DFT results

PBE+U gives CrNi<sub>6</sub>O<sub>8</sub> in R-3m, #166 a formation energy from the elements of -1.38 eV per atom. DFT (PBEsol) predicts that CrRh<sub>3</sub> in Pm-3m, #221 has a formation energy from the elements of -0.12 eV per atom. PET-OMat-S (machine-learned potential) predicts that SSe<sub>2</sub>Te<sub>3</sub>Zn<sub>6</sub> in P3m1, #156 has a formation energy from the elements of -0.57 eV per atom. DFT (PBE) predicts that AsPPbZn<sub>2</sub> in P4mm, #99 has a formation energy from the elements of -0.03 eV per atom. PET-OMat-S+D3(BJ) (machine-learned potential) predicts that SbScSe<sub>3</sub> in Pnma, #62 has a formation energy from the elements of -0.96 eV per atom. DFT (PBEsol) predicts that Pt<sub>3</sub>Sn<sub>2</sub>Zn<sub>3</sub> in Pmm2, #25 (remark: doubtful: it includes the strain energy of another functional's geometry) has a formation energy from the elements of -0.24 eV per atom. SCAN gives ordered KTa<sub>0.5</sub>Nb<sub>0.5</sub>O<sub>3</sub> in Pm, #6 (remark: doubtful: it includes the strain energy of another functional's geometry) a formation energy from the elements of -2.83 eV per atom. Measurements on MnSe2 (Pa-3) find a formation enthalpy of -180.5 kJ/mol (298 K). DFT (PBE) predicts that MnSe<sub>2</sub> (manganese diselenide) in Pnma, #62 (remark: doubtful: it includes the strain energy of another functional's geometry) has a formation energy from the elements of -0.42 eV per atom. PET-MAD-S 1.6 (machine-learned potential) predicts that S<sub>3</sub>Se<sub>5</sub>Ti<sub>3</sub>W in Pm, #6 (remark: doubtful: it includes the strain energy of another functional's geometry) has a formation energy from the elements of -1.08 eV per atom. DFT (PBEsol) gives CCrNZr in R3m, #160 (remark: not the ground state) a formation energy from the elements of -0.78 eV per atom. r2SCAN meta-GGA predicts that O<sub>6</sub>Sc<sub>2</sub>SrTi in R32, #155 has a formation energy from the elements of -3.39 eV per atom. DFT (PBEsol) predicts that O<sub>6</sub>SnSr<sub>2</sub>Zr in P4/mmm, #123 has a formation energy from the elements of -2.83 eV per atom. MACE-MPA-0 (machine-learned potential) predicts that Al<sub>3</sub>PSb<sub>2</sub> in Cmc2<sub>1</sub>, #36 has a formation energy from the elements of -0.30 eV per atom. DFT (PBE) predicts that NbSeTe in P-6m2, #187 (remark: doubtful: it includes the strain energy of another functional's geometry) has a formation energy from the elements of -0.65 eV per atom. DFT (PBE) gives ordered Hf<sub>0.5</sub>Ti<sub>0.5</sub>VO<sub>4</sub> in P2, #3 a formation energy from the elements of -2.79 eV per atom. When GeSb2Te4 (R-3m) is measured, the formation enthalpy is -79.14 kJ/mol (layered tetradymite-like, 298 K, silver-saturated, extrapolated from 455-505 K, EMF of galvanic cells). RPBE gives rhombohedral GST-124 (remark: doubtful: it includes the strain energy of another functional's geometry) a formation energy from the elements of 0.02 eV per atom. rev-vdW-DF2 predicts that trigonal ReSnS2Se2 in P3m1 has a formation energy from the elements of -0.14 eV per atom. r2SCAN meta-GGA gives Hf<sub>2</sub>N<sub>7</sub>Ti<sub>5</sub> in C2/m, #12 (C2/m configuration, 43% heteroatomic pairs) a formation energy from the elements of -1.97 eV per atom. MACE-MPA-0 (machine-learned potential) predicts that AgLiO<sub>6</sub>Ta<sub>2</sub> in R3, #146 has a formation energy from the elements of -2.50 eV per atom. r2SCAN meta-GGA gives ordered Ta<sub>0.5</sub>Nb<sub>0.5</sub>C in P-6, #174 a formation energy from the elements of -0.19 eV per atom. DFT (PBE) gives La<sub>3</sub>LuO<sub>6</sub> in Pm, #6 a formation energy from the elements of -3.46 eV per atom. PET-OMat-S (machine-learned potential) predicts that AlB<sub>2</sub>N<sub>3</sub> in P3m1, #156 (remark: doubtful: it includes the strain energy of another functional's geometry) has a formation energy from the elements of -0.56 eV per atom. PBE+U predicts that Gd2GaAl5 in Cmcm has a formation energy from the elements of -0.36 eV per atom. optB88-vdW predicts that CoCu<sub>2</sub>Pt in R3m, #160 has a formation energy from the elements of 0.04 eV per atom. r2SCAN meta-GGA predicts that YbTlSSe in R3m (remark: doubtful: it includes the strain energy of another functional's geometry) has a formation energy from the elements of -1.31 eV per atom. revPBE+D3(BJ) gives SnGe2Si3N8 in C2 (remark: doubtful: it includes the strain energy of another functional's geometry) a formation energy from the elements of -0.43 eV per atom. LAK gives AlAsMn<sub>2</sub> in P2<sub>1</sub>, #4 (remark: doubtful: it includes the strain energy of another functional's geometry) a formation energy from the elements of -0.01 eV per atom. PET-OMAD-S (machine-learned potential) gives N<sub>2</sub>NbV in Pmm2, #25 a formation energy from the elements of -1.31 eV per atom. DFT (PBEsol) predicts that Pt5Co3Al8 in Pmmm has a formation energy from the elements of -0.81 eV per atom. DFT-LDA predicts that BN<sub>3</sub>Sc<sub>2</sub> in P-3m1, #164 has a formation energy from the elements of -1.22 eV per atom. revPBE predicts that ordered Hf<sub>0.75</sub>Zr<sub>0.25</sub>N in Pm-3m, #221 has a formation energy from the elements of -1.59 eV per atom. r2SCAN meta-GGA gives Ag<sub>2</sub>Mn<sub>3</sub>O<sub>8</sub>V in R-3m, #166 (remark: doubtful: it includes the strain energy of another functional's geometry) a formation energy from the elements of -1.70 eV per atom.